Calculated properties

* Fe₃CoB₄ (iron cobalt boride) (Pm), -0.75% biaxial strain in the (001) plane: PBE volume 8 Å³ per atom
* InGaAlSb₃ (indium gallium aluminum antimonide) (P3m1), +1% biaxial strain in the (0001) plane: PBE lowest optical phonon at the zone centre (negative if imaginary) 34.64 cm⁻¹
* WPb₂TeO₈ (I4̄), on the lattice of Ba2WTeO8: HSE06@PBE calculated band gap 4.0 eV
* CoNiSi₄ (cobalt nickel silicide) (C2/m), -1.5% biaxial strain in the (010) plane: LDA density of states within about 0.4 eV of the Fermi level 0.175 states/eV per atom, energy relative to the unstrained cell 6.300 meV/atom, mean in-plane stress, positive in tension -5.706 GPa